Simulation summary

r2SCAN+rVV10 gives the band of the O-H stretch of weakly hydrogen-bonded OH bonded to Si (the higher in wavenumber of 2 such; 2 modes per cell) at the reacting site before the step O-SiMe3* + WF6 → O-WF5* + SiMe3F (earlier: SiMe3(NMe2) binds at O-H and loses NMe2 as HNMe2) on (101) surface of α-cristobalite SiO$_2$ with 4.9 Q³ silanols/nm² (simulation cell of 1.6 nm²) (remark: such values missed their lab check in r2SCAN+rVV10; rough for a hydrogen-bonded group) a ν$_{anh}$ (Morse estimate) of 3557 cm⁻¹.
r2SCAN+rVV10 predicts that the band of the symmetric N-H stretch of weakly hydrogen-bonded NH2 bonded to Si (one mode per cell) at the reacting site before the step N-H* + SiCl4 → N-SiCl3* + HCl on (0001)-oriented β-Si$_3$N$_4$ with 6.0 NH$_2$ and 6.0 NH surface species per nm² (simulation cell of 1.5 nm²) (remark: such values missed their lab check in r2SCAN+rVV10; rough for a hydrogen-bonded group) has a ν$_{anh}$ (Morse estimate) of 3340 cm⁻¹.